Compound, Space group, System, Functional, Remark, Result
layered LiTiO2, "R-3m, No. 166", "oxygen-site chlorine, 1 in 14", PBE, -, average DOS within approximately ±0.4 eV of the Fermi level 0.372 states/eV per atom
CoPt2Cu, Pmmm, "neutral Pt vacancy, 32-atom cell", r2SCAN, -, average DOS within approximately ±0.4 eV of the Fermi level 0.627 states/eV per atom; spin polarization around the Fermi energy -41.78 %; total spin magnetic moment of the cell 21.76 μ_B; maximum local spin moment 2.255 μ_B
ZrWAlC, "P-6m2, No. 187", -, PW91, -, average DOS within approximately ±0.4 eV of the Fermi level 0.506 states/eV per atom
MnFe2Pt4Ni5, P4mm, -, PBEsol, -, average DOS within approximately ±0.4 eV of the Fermi level 0.905 states/eV per atom; spin polarization around the Fermi energy -33.08 %; maximum local spin moment 3.434 μ_B
TaWC, "P3m1, No. 156", "neutral tantalum monovacancy, 27-atom cell", PBE, -, average DOS within approximately ±0.4 eV of the Fermi level 0.435 states/eV per atom
IrPt3Si4, "Pm, No. 6", "platinum-site gallium (site 2 of 3), 8.33% Ga", PBE, -, average DOS within approximately ±0.4 eV of the Fermi level 0.247 states/eV per atom
Ta2NbMo4, "Fmm2, No. 42", -, PBEsol, -, average DOS within approximately ±0.4 eV of the Fermi level 0.669 states/eV per atom
Li7Sn2, "Cmmm, No. 65", "neutral lithium-on-tin antisite (next to 13 Li and 1 Sn), 36-atom cell", LAK, -, average DOS within approximately ±0.4 eV of the Fermi level 0.199 states/eV per atom
NbMoCr2Al2C2, "P3m1, No. 156", "neutral molybdenum monovacancy, 32-atom cell", LDA, "doubtful: the average over energy may be far from the value at the Fermi level itself, and can even change the other way", average DOS within approximately ±0.4 eV of the Fermi level 0.583 states/eV per atom
TaMoCN, "P-6m2, No. 187", -, PBEsol, -, average DOS within approximately ±0.4 eV of the Fermi level 0.414 states/eV per atom
A15 Ti3Ir, -, -, r2SCAN, -, average DOS within approximately ±0.4 eV of the Fermi level 1.222 states/eV per atom
B2 LuAu, "Pm-3m, No. 221", -, WC, -, average DOS within approximately ±0.4 eV of the Fermi level 0.533 states/eV per atom